Task: estimate the r2SCAN+rVV10 result for the reaction MoO2Br2 → MoOBr2* + O* at a full inhibitor layer of acetylacetone (enol) (bound by Hacac → C5H7O2* + ½ H2; 3.3 per nm²) on Mo (110), bare (1.54 nm² surface unit cell).
Answer: reacting Mo-O distance at the transition state (shorter of two) 1.94 Å, longer of the two reacting Mo-O distances at the TS 2.83 Å and transition-state Mo–Mo distance between the reacting atoms 3.18 Å

Q: What does ωB97M-V//ωB97X-D3(BJ) give for the gas-phase dissociation Rh(allyl)(CO)3⁺ → Rh(CO)3 + allyl⁺ (remark: not checked against measurements)?
A: The energy of dissociation at 0 K is 3.03 eV.

Task: estimate the optB88-vdW on rev-vdW-DF2 geometries result for an ordered monolayer of the thiol C12H23F3S (R-SH → RS* + ½ H2, R = 12,12,12-trifluorododecyl) on bare (111)-oriented copper surface (3.64 molecules/nm², 1 per cell) (remark: not checked against measurements; without the metal adatoms that real thiolates bind).
Answer: SAM formation energy per molecule vs the unfunctionalized surface and gas-phase precursor (negative if exothermic) -2.51 eV

Task: estimate the HSE06 (relaxed in HSE06) result for oxygen interstitial defect in amorphous In-Ga-Zn oxide of metal composition In:Ga:Zn = 1:3:6 (at a site where it rests at charge 0 as a peroxide ion, with O bonded to Ga at 1.92 Å, Zn at 2.23 Å, and O bonded to Ga at 1.92 Å, Ga at 1.94 Å, Fermi level at the conduction band minimum, against ½O2) (remark: a learned potential made the glass; not checked against measurements, and a related check on crystals missed; one site in one model).
Answer: E_form, charge state 0 1.12 eV and E_form, charge state -2 -1.42 eV